Within rev-vdW-DF2, the band of the Si-O stretch of OH bonded to Si (the higher in wavenumber of 2 such; one mode per cell) at the reacting site before the step O-H* + O-HfBr3* → (O)2HfBr2* + HBr (earlier: HfBr4 binds at O-H and loses Br as HBr) on amorphous SiO2 with a surface OH density of 4.1 nm⁻² (computational cell 1.5 nm² in area) (remark: not checked against measurements; one small patch, and a learned potential made the glass) is found to have an infrared intensity (per cell, field normal to the surface) of 23 km/mol.

The band of the rock of CH3 bonded to Si (mixed with the rock of CH3 bonded to Mo and Si; the higher in wavenumber of 2 such; one mode per cell) at the reacting site before the step F* + SiMe3* → SiMe3F (earlier: SiMe3F dissociates at its bond to F) on Mo(110) with no preadsorbed species (computational cell 1.1 nm² in area) was studied in DFT-PBEsol (remark: not checked against measurements), where its infrared intensity (per cell, field normal to the surface) equals 0.2 km/mol.